Computed values

We ran DFT (r2SCAN) on W on In's site next to interstitial O in InGaZnO4 (P2/m) (Ga and Zn ordered in rows, charge +1, on the In site with 6 O at 2.17 to 2.23 Å) and found that its Bader charge of one O atom 1.0 Å from the defect center is -1.11 e, its q_Bader(O) at 1.9 Å from the defect centre (mean of 2 atoms, lower-valued of 2 distinct sets there) is -1.17 e, its q_Bader(O) for one atom 1.9 Å from the defect center (higher of 2 distinct values at this distance) is -1.11 e, its ⟨q_Bader⟩ over 2 In atoms at 2.6 Å from the defect centre is 1.90 e, its ⟨q_Bader⟩ over 3 O atoms at 2.9 Å from the defect centre is -1.26 e and its Bader charge of one Zn atom 3.0 Å from the defect center is 1.35 e.
When the point defect Ge_Hf in HfZrO₄ (HZO) (Pc, monoclinic) (polar orthorhombic phase, Hf and Zr in alternate (001) planes, charge -2, atom: O with 1 Ge at 1.96 Å, 1 Hf at 2.08 Å and 1 Zr at 2.11 Å, 2.0 Å from the defect) is calculated with DFT (r2SCAN), the ground-state partial charge on oxygen from Bader analysis is -1.32 e and the O Bader charge variation ΔQ with respect to the perfect lattice is 0.01 e.
When the point defect Sb_Y in C-type yttrium oxide (defect charge -2, Y site with CN = 6, host d(Y–O) = 2.25–2.33 Å) is calculated with DFT (r2SCAN), the ⟨q_Bader⟩ over 2 O atoms at 2.1 Å from the defect centre is -1.41 e, the Bader charge of one O atom 2.5 Å from the defect center is -1.42 e, the Bader charge of one O atom 2.8 Å from the defect center is -1.44 e, the Bader charge of one O atom 3.1 Å from the defect center is -1.44 e, the Bader charge of one Y atom 3.3 Å from the defect center is 2.16 e and the ⟨q_Bader⟩ over 2 Y atoms at 3.4 Å from the defect centre is 2.17 e.
When a surface O atom (bonded to Hf, and to Hf of the adsorbate; 0.3 Å above the adsorbate-free surface's top heavy atom; one of 2 alike) beside the adsorbed product of the step O-H* + (O)2Hf(NMe2)2* → (O)3Hf(NMe2)* + HNMe2 (earlier: Hf(NMe2)4 binds at O-H and loses NMe2 as HNMe2, then the grafted group loses NMe2 as HNMe2 to another O-H) on hydroxylated m-HfO₂(1̄11) slab with 2.3 singly coordinated and 2.3 bridge-bonded OH groups per nm² of surface (at a coverage of 0.76/nm²) is calculated with r2SCAN on r2SCAN+rVV10 geometries (remark: the product may have lower forms), the Bader effective charge of oxygen in the ground state is -1.22 e, the final-state Bader charge of O, including the core-hole charge is -0.72 e and the highest minus lowest initial-state O 1s core-level shift (CLS) among like atoms is 0.22 eV.
When an O atom (bonded to O and Si of the surface) of adsorbed atomic O on (101) surface of α-cristobalite SiO₂ with a single-silanol density of 4.9 nm⁻² (at a coverage of 0.61/nm²) is calculated with r2SCAN on r2SCAN+rVV10 geometries (remark: at best metastable, as a reacted form is lower; a bond of the surface opens), the Bader effective charge of oxygen in the ground state is -0.81 e.
We ran r2SCAN on r2SCAN+rVV10 geometries on an O atom (bonded to 3 Ir of the surface) of reacted RuO4 (split into O3Ru (on Ir) and O (on Ir)) on bare Ir(111) (coverage 0.98 per nm²) (remark: other products may be lower) and found that its Bader effective charge of oxygen in the ground state is -0.79 e, its final-state Bader charge of O, including the core-hole charge is -0.63 e and its adsorbate Bader electron gain in the core-hole state (overstates charge transfer) is 0.88.
When the B_Mg–Hᵢ center in B1 magnesium oxide (charge 0, atom: O with 5 Mg at 1.95 to 2.07 Å, 2.1 Å from the defect) is calculated with DFT (r2SCAN), the ground-state partial charge on oxygen from Bader analysis is -1.63 e and the O Bader charge variation ΔQ with respect to the perfect lattice is 0.04 e.
When the point defect Al_Ti in tetragonal strontium titanate (charge -1, atom: O with 1 Ti at 1.92 Å, 1 Al at 1.93 Å and 4 Sr at 2.69 to 2.77 Å, 1.9 Å from the defect) is calculated with DFT (r2SCAN), the ground-state partial charge on oxygen from Bader analysis is -1.42 e and the O Bader charge variation ΔQ with respect to the perfect lattice is -0.11 e.
When a vacancy of O in HfSiO4 (I41/amd) (charge 0, atom: O with 1 Si at 1.65 Å and 2 Hf at 2.12 to 2.22 Å, 2.4 Å from the defect) is calculated with DFT (r2SCAN) (remark: the vacancy's electrons may be shared out unevenly), the ground-state partial charge on oxygen from Bader analysis is -1.49 e and the O Bader charge variation ΔQ with respect to the perfect lattice is -0.01 e.
When an O atom (in O2; bonded to O, and to N of the surface) of reacted O3 (split into O (on Si) and O2 (on N and Si)) on clean (0001) surface of β-Si₃N₄ (at a coverage of 0.67/nm²) is calculated with r2SCAN on r2SCAN+rVV10 geometries (remark: the surface is metastable, as it has a lower form; other products may be lower), the Bader effective charge of oxygen in the ground state is -0.20 e.
We ran r2SCAN on r2SCAN+rVV10 geometries on an O atom (bonded to C) of intact adsorbed COS on clean (100) surface of silicon with p(2×2) ordering of buckled dimers (at a coverage of 0.85/nm²) (remark: partly dissociated, with a bond stretched by over 18%; less sure, as electrons probably drifted into a level that the hole pulls down) and found that its final-state Bader charge of O, including the core-hole charge is -0.69 e and its adsorbate Bader electron gain in the core-hole state (overstates charge transfer) is 0.47.
We ran DFT (r2SCAN) on the F_O–V_O center in alpha-alumina (charge -1, atom: O with 3 Al at 1.79 to 1.85 Å, 2.6 Å from the defect) (remark: leaves out electrons in basins with no nucleus) and found that its ground-state partial charge on oxygen from Bader analysis is -1.65 e and its O Bader charge variation ΔQ with respect to the perfect lattice is 0.02 e.